{"formula": "hydroxylated monoclinic ZrO2(-111), with 4.5 bridging OH per nm²", "case": "tetrakis(dimethylamido)hafnium adsorbed on a full inhibitor layer of butanal (bound by butanal + H* → C4H9O*; 3.0 per nm²), less one molecule per cell,, 1.33 nm² cell", "xc": "r²SCAN+rVV10", "shortest distance from the molecule's N to the surface's Zr [Å]": 2.37, "shortest distance from the molecule's Hf to the surface's O [Å]": 2.30, "height of the precursor's Hf above the undisturbed layer's top heavy atom [Å]": -1.9, "net Bader charge of the adsorbed molecule [e]": 0.09}